## amorphous multicomponent oxide with In, Ga and Zn cations in a mole ratio of 4:1:1, O atom (bonded to 3 In and 1 Zn at 2.02 to 2.32 Å), defect-free quenched configuration #2
LAK on r2SCAN geometries results
remark: such values missed their lab check; a learned potential made the glass; the sign means little, as η is near 1
nuclear quadrupole coupling constant C_Q of ¹⁷O: 2.88 MHz

## 4H-SiC(0001), with one H on each top Si atom, after adsorbing 12.2 O per nm², reaction O(g) → O(surface), in-plane supercell area: 0.98 nm2
RPBE//r2SCAN+rVV10 results
remark: r2SCAN+rVV10 missed its lab check on metals; a rebuilt layer, which a real surface needn't reach; on the hexagonally stacked one of this polytype's two terraces
mean energy change of the reaction on going from zero to this coverage: -6.70 eV

## B- and P-doped silica glass with B:P:Si = 3:2:14 (simulated as Si28B6P4O75), reaction Si-O + H2 → Si-H + H-O of one molecule with one Si-O bond, attack at the Si of one SiO4 unit, 1.62 Å bond taken as typical, leaving O shared by 2 Si with a bridging angle of 136°
rev-vdW-DF2 on r2SCAN+rVV10 geometries results
remark: barely checked against measurements; the glass is a bond-switching model; probably about 0.2 eV too low, to judge by coupled cluster on molecules
transition-state energy relative to the gas-phase molecule and pristine glass: 2.46 eV
ΔE‡ relative to the molecule's lowest minimum beside the bond: 2.21 eV

## isolated neutral F–W diatomic system, energies in the center-of-mass system, collision at zero impact parameter, lowest state found
scalar-relativistic r2SCAN results
remark: not checked against measurements; lacks spin-orbit coupling, which matters here
classical turning point at 1 eV: 1.421 Å
classical turning point at 3 eV: 1.375 Å
classical turning point at 10 eV: 1.264 Å
classical turning point at 30 eV: 1.107 Å
classical turning point at 100 eV: 0.891 Å

## parallel bilayer of CdI2-type CaCl2 on InSe with its upper layer shifted 7/12 of the cell's long diagonal from AbbA AbC stacking, sites lettered from the bottom, anions in capitals, strained to a common lattice, AbbA BcA is at 1/3
r2SCAN+rVV10 results
remark: not checked against measurements
total-energy difference E_tot − E_tot(AbbA BcA): 6.66 meV per unit cell
interlayer separation measured between the facing planes of atoms: 3.149 Å
electrostatic potential step Δφ across the slab (vacuum above minus below): 52.6 mV

## Ni on 1L 1T-HfS2 (one adsorbed atom)
HSE06//r2SCAN+rVV10 results
remark: the same calculation in r2SCAN+rVV10 missed its lab check on barriers
adatom migration barrier for hopping in the most favorable direction: 0.914 eV

## Nb at the Σ5 (001) twist grain boundary in bcc Mo, one solute atom per 0.99 nm²
RPBE results
remark: only its sign in r2SCAN was checked against measurements
Rice-Wang embrittlement energy per solute atom, signed negative for embrittlers and positive for cohesion enhancers, solute at its lowest-energy site on either fracture surface: 0.00 eV

## wurtzite GaN (space group P63mc), O_i, defect charge +1, spin moment 1 μ_B, 1×10²⁰ defects per cm³, phonon-electron scattering not included
r2SCAN + T-matrix and Boltzmann transport results
remark: this method missed its lab check on dopants that give free carriers; the defect's scattering is probably a little low; leaves out scattering by the defect's spin or reorientation
κ_L (⊥ c, 300 K): 137 W/(m K)
lattice thermal conductivity along the c axis at 300 K: 133 W/(m K)

## polar orthorhombic (Pca21) ZrO2 with Sc on 6.25% of the cation sites and compensating vacancies on 1.56% of the O sites, clamped to the polar phase's (111) plane at +3% biaxial strain, in its own lowest orientation, one quasi-random Zr30Sc2O63 cell
HSE06 on r2SCAN+rVV10 geometries results
remark: not checked against measurements; the polar phase is strongly distorted; the best-oriented polar phase is strongly distorted
film energy relative to the polar orthorhombic phase (Pca2_1) film: 0.0 meV per formula unit

## vacuum-separated Hf0.5Zr0.5O2 (110) slab containing 2 cation planes and constructed from the tetragonal structure (space group P42/nmc), indexed with a = 3.6 Å, b = 3.6 Å, c = 5.2 Å, alternating Hf/Zr layers, coverage of 2 H2O per 26 Å² surface cell on each side
r2SCAN+rVV10 results
remark: not checked against measurements
effective CN in cation plane 1, numbered from the surface inward and averaged over both faces: 7.0

## magnesium-doped InP (F-43m) with a dopant concentration of 6.1×10²⁰ atoms/cm³ (3.12% of the indium replaced), regular array of uncharged dopant atoms, r2SCAN+rVV10-optimized cell of the undoped host, spin-orbit effects omitted
TASK on r2SCAN geometries results
remark: not checked against measurements
no. of itinerant holes per dopant atom: 1

## aqueous hydrolysis of SiF3-OH at the Si–O linkage, neat H₂O, associative path, 3 added explicit H₂O
DLPNO-CCSD(T)/CBS//B3LYP-D4 plus ωB97M-V/SMD solvation results
remark: this method missed its lab check
free energy of the Si–O bond-breaking transition state TS4 relative to the isolated reactants at 25 °C: 25.9 kJ mol⁻¹
G(product complex) − G(separated reactants) at 25 °C: 21.4 kJ mol⁻¹